First-principles data

When orthorhombic Hf2N2BrI (space group Pmm2) is calculated with PET-OMAD-S+D3(BJ) (machine-learned potential), the bulk modulus is 51 GPa.
When monoclinic Ca2Sn4Se3S3 (space group P2/m) is calculated with r²SCAN, the bulk modulus is 55 GPa.